DFT results

| crystal | case | theory | remark | segregation energy at the preferred site with respect to the substitutional position in bulk Ir (negative = exothermic) [eV] |
|---|---|---|---|---|
| tantalum impurity at the CSL Σ5 (210)[001] symmetric tilt boundary in fcc iridium | solute coverage of one atom per 0.83 nm² | RPBE | the same calculation in r2SCAN missed its lab check | -0.16 |